Compound; Case; Theory; Remark; Mo 3d5/2 core-level binding energy relative to EF (calibrated against one experimental peak) [eV]; XPS chemical shift of Mo 3d5/2 from the substrate component [eV]
clean Mo(110); "surface Mo atom (bonded to H and 10 Mo, and to S of the adsorbate; 0.1 Å above the adsorbate-free surface's top heavy atom) beside reacted BuSH (split into C4H9S (on Mo) and H (on Mo)), coverage 0.89 per nm²"; RPBE ΔSCF on r²SCAN+rVV10 geometries; "its lab check passed, but had no case like this; other products may be lower"; 227.80; -0.10